DFT results

Within r²SCAN, Ga3In2P3S3 (Pmm2) is found to have an elastic constant (C44) of 30.4 GPa, an elastic constant (C55) of 44.4 GPa and an elastic constant (C66) of 10.6 GPa. Y3Al2Si2 (Immm) was studied in r²SCAN, where its elastic constant (C11) equals 185 GPa, its elastic constant (C12) equals 57.6 GPa, its elastic constant (C13) equals 39.7 GPa, its elastic constant (C22) equals 115 GPa, its elastic constant (C23) equals 40.4 GPa and its elastic constant (C33) equals 185 GPa. Sc6Rh2Al (Immm) was studied in r²SCAN, where its elastic constant (C11) equals 118 GPa, its elastic constant (C12) equals 62.6 GPa, its elastic constant (C13) equals 58.6 GPa, its elastic constant (C22) equals 131 GPa, its elastic constant (C23) equals 61.5 GPa and its elastic constant (C33) equals 137 GPa. TbBi2O4Br (P4/mmm) was studied in r²SCAN, where its elastic constant (C11) equals 174 GPa, its elastic constant (C12) equals 91.7 GPa, its elastic constant (C13) equals 32.6 GPa, its elastic constant (C33) equals 83.6 GPa, its elastic constant (C44) equals 26.5 GPa and its elastic constant (C66) equals 87.2 GPa. Within r²SCAN, tetragonal gamma-lithium aluminate is found to have an elastic constant (C11) of 146 GPa, an elastic constant (C12) of 74.2 GPa, an elastic constant (C13) of 72.3 GPa, an elastic constant (C33) of 181 GPa, an elastic constant (C44) of 64.8 GPa and an elastic constant (C66) of 67.0 GPa. Within r2SCAN+rVV10, PdNi2Se6 (C2/m) is found to have an elastic constant (C44) of 31.8 GPa, an elastic constant (C55) of 27.8 GPa, an elastic constant (C66) of 40.0 GPa, an elastic constant (C15) of 12.5 GPa, an elastic constant (C25) of 15.9 GPa and an elastic constant (C35) of 35.2 GPa. TiAuS2 (R-3m) was studied in r²SCAN, where its elastic constant (C11) equals 122 GPa, its elastic constant (C12) equals 33.8 GPa, its elastic constant (C13) equals 71.9 GPa, its elastic constant (C33) equals 343 GPa, its elastic constant (C44) equals 19.2 GPa and its elastic constant (C14) equals -3.0 GPa. Within r2SCAN+rVV10, VBa5N5 (C2/m) is found to have an elastic constant (C11) of 80.2 GPa, an elastic constant (C12) of 27.1 GPa, an elastic constant (C13) of 10.9 GPa, an elastic constant (C22) of 85.0 GPa, an elastic constant (C23) of 19.6 GPa and an elastic constant (C33) of 37.2 GPa. Within r²SCAN, In2Zn2Ba3 (C2/m) is found to have an elastic constant (C46) of 1.7 GPa. GaMoHf2 (P4/mmm) was studied in r²SCAN, where its elastic constant (C11) equals 233 GPa, its elastic constant (C12) equals 110 GPa, its elastic constant (C13) equals 98.3 GPa, its elastic constant (C33) equals 202 GPa, its elastic constant (C44) equals 65.5 GPa and its elastic constant (C66) equals 67.7 GPa. Nb2Ba2O7 (Cmc21) was studied in r²SCAN, where its elastic constant (C44) equals 23.3 GPa, its elastic constant (C55) equals 85.5 GPa and its elastic constant (C66) equals 55.4 GPa. Within r2SCAN+rVV10, C7H4N2F2 (P-1) is found to have an elastic constant (C24) of 1.3 GPa, an elastic constant (C25) of 0.7 GPa, an elastic constant (C26) of -7.3 GPa, an elastic constant (C34) of 1.7 GPa, an elastic constant (C35) of 5.3 GPa and an elastic constant (C36) of -2.6 GPa. Within r²SCAN, ScZrTi2P2 (I4mm) is found to have an elastic constant (C11) of 217 GPa, an elastic constant (C12) of 118 GPa, an elastic constant (C13) of 75.4 GPa, an elastic constant (C33) of 287 GPa, an elastic constant (C44) of 97.0 GPa and an elastic constant (C66) of 125 GPa. Ag6S2F3 (P-1) was studied in r²SCAN, where its elastic constant (C24) equals -1.0 GPa, its elastic constant (C25) equals -2.3 GPa, its elastic constant (C26) equals -6.1 GPa, its elastic constant (C34) equals -2.3 GPa, its elastic constant (C35) equals -2.3 GPa and its elastic constant (C36) equals -6.8 GPa. Within r²SCAN, PbLa3VO8 (Cmcm) is found to have an elastic constant (C11) of 189 GPa, an elastic constant (C12) of 51.4 GPa, an elastic constant (C13) of 76.8 GPa, an elastic constant (C22) of 138 GPa, an elastic constant (C23) of 63.7 GPa and an elastic constant (C33) of 178 GPa. Within r²SCAN, SbP3O9 (C2221) (remark: elastically unstable) is found to have an elastic constant (C11) of 68.1 GPa, an elastic constant (C12) of 26.6 GPa, an elastic constant (C13) of 29.2 GPa, an elastic constant (C22) of 73.2 GPa, an elastic constant (C23) of 24.2 GPa and an elastic constant (C33) of 99.8 GPa. CH5ClNO3PZn (P21/c) was studied in r2SCAN+rVV10, where its elastic constant (C44) equals 11.1 GPa, its elastic constant (C55) equals 27.5 GPa, its elastic constant (C66) equals 10.7 GPa, its elastic constant (C15) equals 2.3 GPa, its elastic constant (C25) equals 0.5 GPa and its elastic constant (C35) equals 1.8 GPa. PtCo4 (I4/m) was studied in r²SCAN, where its elastic constant (C11) equals 283 GPa, its elastic constant (C12) equals 145 GPa, its elastic constant (C13) equals 178 GPa, its elastic constant (C33) equals 287 GPa, its elastic constant (C44) equals 131 GPa and its elastic constant (C66) equals 90.5 GPa. Within r2SCAN+U, CeZnB5O10 (P21/c) is found to have an elastic constant (C11) of 227 GPa, an elastic constant (C12) of 107 GPa, an elastic constant (C13) of 136 GPa, an elastic constant (C22) of 262 GPa, an elastic constant (C23) of 123 GPa and an elastic constant (C33) of 247 GPa. C10H14Br2ClN (P-1) was studied in r2SCAN+rVV10, where its elastic constant (C44) equals 8.3 GPa, its elastic constant (C55) equals 8.1 GPa, its elastic constant (C66) equals 7.2 GPa, its elastic constant (C14) equals 1.7 GPa, its elastic constant (C15) equals -0.4 GPa and its elastic constant (C16) equals 0.2 GPa. Within r²SCAN, Mn2FeCo (F-43m) is found to have an elastic constant (C11) of 145 GPa, an elastic constant (C12) of 110 GPa and an elastic constant (C44) of 113 GPa. Within r²SCAN, NaOCN (R3m) (remark: elastically unstable) is found to have an elastic constant (C11) of 40.0 GPa, an elastic constant (C12) of 14.5 GPa, an elastic constant (C13) of 22.8 GPa, an elastic constant (C33) of 102 GPa, an elastic constant (C44) of -2.3 GPa and an elastic constant (C14) of -1.4 GPa. Sr2Ge3Si (Fmmm) was studied in r²SCAN (remark: elastically unstable), where its elastic constant (C44) equals -14.0 GPa, its elastic constant (C55) equals 36.3 GPa and its elastic constant (C66) equals 16.5 GPa. Within r2SCAN+U, Co6OF11 (Amm2) is found to have an elastic constant (C11) of 208 GPa, an elastic constant (C12) of 90.7 GPa, an elastic constant (C13) of 96.9 GPa, an elastic constant (C22) of 205 GPa, an elastic constant (C23) of 28.6 GPa and an elastic constant (C33) of 231 GPa.